Calculated properties

## tetragonal V<sub>5</sub>S<sub>4</sub> (vanadium sulfide) in I4/m, No. 87, (1 1 0) face
r2SCAN results
remark: on (110), next to V
activation barrier E<sub>a</sub> for dissociative adsorption of N<sub>2</sub>(g) calculated with the r2SCAN functional: 2.48 eV
dissociation barrier of adsorbed N<sub>2</sub> (r2SCAN): 3.13 eV
r²SCAN transition state energy for dissociative chemisorption of N<sub>2</sub>: 2.480 eV
r2SCAN energy of N<sub>2</sub> fragments coadsorbed on neighboring sites: 1.78 eV

## orthorhombic Ti<sub>5</sub>Ge<sub>4</sub> (titanium germanide) in Pnma, No. 62
RPBE results
remark: −1.03 eV on another face
RPBE adsorption energy of H: -0.77 eV

## trigonal SrSnGe (strontium tin germanide) in P3m1, No. 156
r2SCAN+rVV10 results
modulus of elasticity in shear: 28 GPa
Young's modulus E: 69 GPa

## wolframite-type FeWO<sub>4</sub>
r2SCAN+U results
formation energy from the elements: -2.04 eV per atom
experimental value: formation enthalpy -276 kcal/mol, or -1.99 eV/atom (298 K)

## Nb20Co3Pt6Al in P2/m
r2SCAN results
average volume per atom: 16.6 Å3/atom

## π-GeS
HSE06 results
calculated VBM–CBM gap: 1.99 eV
experimental value: GeS (Pnma): band gap 1.6 eV

## cubic Ti<sub>12</sub>SiN<sub>16</sub> in I-43m, No. 217
r2SCAN results
average volume per atom: 10.0 Å3/atom

## orthorhombic Ta<sub>3</sub>Sn<sub>2</sub>B<sub>4</sub> (tantalum tin boride) in Immm, No. 71
r2SCAN results
calculated VBM–CBM gap: 0.00 eV

## YBiO4 in I41/a
r2SCAN results
average volume per atom: 13.2 Å3/atom

## trigonal Bi<sub>4</sub>InSe<sub>7</sub> (bismuth indium selenide) in P-3m1, No. 164
rev-vdW-DF2 results
mass per unit volume: 7.32 g/cm3
energy relative to competing phases: 22 meV per atom
total density of states (TDOS) at E<sub>F</sub>: 0.65 per eV per atom

## orthorhombic ZnBeTe<sub>2</sub> (zinc beryllium telluride) in Pna2<sub>1</sub>, No. 33
r2SCAN results
mass per unit volume: 5.37 g/cm3
energy relative to competing phases: 11 meV per atom
cohesion energy: 2.95 eV per atom

## Sc2Cr2GeO11 in R-3
r2SCAN+rVV10 results
bulk modulus B: 44 GPa